1. Ba2AsTaO6 (Fm-3m): DFT (LDA) ΔE_f -2.82 eV atom⁻¹
2. NbVB6 (Cm): DFT-r2SCAN ΔE_f -0.46 eV atom⁻¹
3. PtTiO4 (P2/m): RPA@r2SCAN (remark: doubtful: it includes the strain energy of another functional's geometry) ΔE_f -1.84 eV atom⁻¹
4. Co3Fe5 (I4/mmm): DFT-PBEsol ΔE_f -0.03 eV atom⁻¹
5. MoZrSi2C4 (P3m1), P3m1-ordered, unlike-pair fraction 10%: DFT-PBEsol ΔE_f 0.10 eV atom⁻¹
6. IrZrSi (P-62m): vdW-DF-C09 (remark: doubtful: it includes the strain energy of another functional's geometry) ΔE_f -1.13 eV atom⁻¹
7. Ru10TiTa (Pmmm): DFT-r2SCAN ΔE_f -0.11 eV atom⁻¹
8. VW3Si8 (Cmmm): DFT-PBEsol ΔE_f -0.47 eV atom⁻¹
9. TiIrGa5 (P4/mmm): DFT-r2SCAN ΔE_f -0.42 eV atom⁻¹
10. Cs2AgGeBr5Cl (I4mm): PET-OMAD-S (machine-learned potential) ΔE_f -1.19 eV atom⁻¹
11. Co4CuV5 (P4/mmm): PET-OMat-S (machine-learned potential) ΔE_f -0.09 eV atom⁻¹
12. Pt4Zr3Ge4 (Immm): DFT-PBEsol ΔE_f -0.87 eV atom⁻¹
13. 8H-zinc sulphide (P6_3mc), initial space group P63mc: PET-OMAD-S (machine-learned potential) ΔE_f -0.83 eV atom⁻¹ [expt.: ZnS (phase not stated): formation enthalpy -205.98 kJ/mol, or -1.0674 eV/atom (298.15 K)]
14. NiRhAl2 (Imm2): DFT-PBEsol ΔE_f -0.63 eV atom⁻¹
15. LaNiPtSn2 (P4/nmm): DFT-PBEsol ΔE_f -0.76 eV atom⁻¹
16. Pd7Ti (P-6m2): AM05 (remark: doubtful: it includes the strain energy of another functional's geometry) ΔE_f -0.33 eV atom⁻¹
17. Mn2Ni3 (R-3m): SOGGA11 (remark: doubtful: it includes the strain energy of another functional's geometry) ΔE_f 0.12 eV atom⁻¹
18. AgCo5Al6 (Cmmm): SevenNet-l3i5 (machine-learned potential) ΔE_f -0.51 eV atom⁻¹
19. Nb3C2 (Cmcm): DFT-r2SCAN (remark: doubtful: it includes the strain energy of another functional's geometry) ΔE_f -0.56 eV atom⁻¹
20. Ga5P2AsSb2 (R3m): PET-MAD-S 1.6 (machine-learned potential) ΔE_f -0.33 eV atom⁻¹
21. Al5AsSe4 (Immm): DFT-PBEsol ΔE_f -0.46 eV atom⁻¹
22. Sn2Ta2NiCo6 (P3m1): DFT-HSE06 ΔE_f 0.39 eV atom⁻¹
23. CuAuLu2 (Pmc2_1): PBEsol+D3(BJ) (remark: doubtful: it includes the strain energy of another functional's geometry) ΔE_f -0.52 eV atom⁻¹
24. LaTa2Si2C (P4/mmm): DFT-HSE06 (remark: doubtful: it includes the strain energy of another functional's geometry) ΔE_f -0.69 eV atom⁻¹
25. Ga4Nb3Ti (Pmm2): DFT-PBEsol ΔE_f -0.41 eV atom⁻¹
26. CoTi2O4 (Fd-3m): DFT-r2SCAN (remark: doubtful) ΔE_f -2.66 eV atom⁻¹
27. PbAgLa (P6_3mc): PET-MAD-S 1.6 (machine-learned potential) ΔE_f -0.60 eV atom⁻¹
28. Ni4PtRuSi6 (Pmm2): optB88-vdW ΔE_f -0.39 eV atom⁻¹
29. K2SiAs2 (Ibam): PET-MAD-S 1.6 (machine-learned potential) ΔE_f -0.59 eV atom⁻¹
30. AlVO4 (I41/amd): DFT-HSE06 ΔE_f -2.59 eV atom⁻¹
31. GaTi4C2S (P-6m2): MACE-MPA-0 (machine-learned potential) ΔE_f -1.03 eV atom⁻¹
32. InAg4 (R-3m): DFT (LDA) ΔE_f 0.04 eV atom⁻¹